Q: What does r2SCAN meta-GGA give for the 99Ru Mössbauer resonance in La2RuInC [P4/mmm, #123]?
A: The Ru IS vs. Ru metal is -0.11 mm/s, the nuclear quadrupole coupling constant of ruthenium is -1.96 mm/s, the Ru-site V_zz is -25.3 ×10²¹ V/m² and the η of the EFG at Ru is 0.00.

Q: What does r2SCAN meta-GGA give for SrPt3Al2 [P6/mmm]?
A: The n(Pt 5d) per atom summed over filled states is 9.1, the centroid of the occupied Pt 5d PDOS (E_F = 0) is -3.80 eV, the n(Al 3p) per atom summed over filled states is 2.3 and the centroid of the occupied Al 3p PDOS (E_F = 0) is -3.91 eV.

Q: What does r2SCAN meta-GGA give for Co3Ni3Si2 [R3m, #160]?
A: The density of states at the Fermi level is 0.87 per eV per atom.

Q: What does r²SCAN+U give for CuMg30TiO32 [P4/mmm, #123]?
A: The n(Cu 3d) per atom summed over filled states is 9.9, the copper 3d band centre (filled states only, valence band top at zero) is -0.80 eV, the n(Ti 3d) per atom summed over filled states is 2.2, the titanium 3d band centre (filled states only, valence band top at zero) is -4.13 eV, the n(O 2p) per atom summed over filled states is 5.5 and the oxygen 2p band centre (filled states only, valence band top at zero) is -5.32 eV.

Q: What does r2SCAN meta-GGA give for TiCu3Au4 [Pmma, #51]?
A: The average Ti Bader charge is 1.59 e, the average Cu Bader charge is 0.28 e and the average Au Bader charge is -0.61 e.

Task: estimate the r2SCAN meta-GGA result for Zr6VZn5 [Cmmm, #65].
Answer: maximum spin moment within an atomic sphere 2.19 Bohr magnetons

Q: What does r²SCAN+U give for CuNiO2 [C2/m, #12]?
A: The 11 component of the elastic stiffness tensor in Voigt notation is 220 GPa, the 12 component of the elastic stiffness tensor in Voigt notation is 106 GPa, the 13 component of the elastic stiffness tensor in Voigt notation is 111 GPa, the 22 component of the elastic stiffness tensor in Voigt notation is 398 GPa, the 23 component of the elastic stiffness tensor in Voigt notation is 172 GPa and the 33 component of the elastic stiffness tensor in Voigt notation is 358 GPa.

Q: What does r2SCAN meta-GGA give for CuScZrS4 [Imma]?
A: The 11 component of the elastic stiffness tensor in Voigt notation is 148 GPa, the 12 component of the elastic stiffness tensor in Voigt notation is 49.8 GPa, the 13 component of the elastic stiffness tensor in Voigt notation is 63.5 GPa, the 22 component of the elastic stiffness tensor in Voigt notation is 132 GPa, the 23 component of the elastic stiffness tensor in Voigt notation is 67.0 GPa and the 33 component of the elastic stiffness tensor in Voigt notation is 123 GPa.

Q: What does r²SCAN + SOC give for PbCdOS [P63mc, #186]?
A: The valence-band spin splitting is 15 meV and the SOC-induced conduction-band spin splitting is 460 meV.

Task: estimate the r2SCAN meta-GGA result for LiVPt6 [P4/mmm, #123].
Answer: minimum Pt–Pt interatomic distance 2.72 Å, distance between the nearest vanadium and platinum atoms 2.72 Å and distance between the nearest lithium and platinum atoms 2.74 Å

Q: What does r2SCAN meta-GGA give for KNiMnS3 [P21/m, #11]?
A: The distance between the nearest nickel and sulfur atoms is 2.21 Å, the distance between the nearest manganese and sulfur atoms is 2.37 Å and the distance between the nearest potassium and sulfur atoms is 3.12 Å.

Task: estimate the r2SCAN meta-GGA result for the 193Ir Mössbauer resonance in BaY3Ir [P21/m, #11].
Answer: Ir IS vs. Ir metal 2.69 mm/s

Q: What does r²SCAN+rVV10 give for RbCeS2 [R-3m, #166]?
A: The conduction-band effective mass parallel to the ab plane is 2.8 m_0 and the c-axis electron effective mass is 1.9 m_0.

Task: estimate the r2SCAN meta-GGA result for NiRuAs [F-43m, #216].
Answer: density of states at the Fermi level 0.47 per eV per atom

Q: What does r2SCAN meta-GGA give for ZrBe [Cmcm, #63]?
A: The modulus of rigidity (G) is 60.6 GPa, the modulus of elasticity is 153 GPa, the Poisson ratio (ν) is 0.26, the volumetric mass density is 5.13 g cm⁻³, the bulk modulus B is 108 GPa and the universal anisotropy factor A_U is 0.87.

Task: estimate the r2SCAN meta-GGA result for Ti6NbCo5 [Immm, #71].
Answer: plasma energy ħω_p 2.89 eV, root-mean-square Fermi velocity 3.04 ×10⁵ m/s, ρ_0 × λ 19.2 ×10⁻¹⁶ Ω m², ħω_p,min 2.63 eV, ħω_p (max) 3.04 eV and figure of merit ρλ along the optimal transport axis 17.7 ×10⁻¹⁶ Ω m²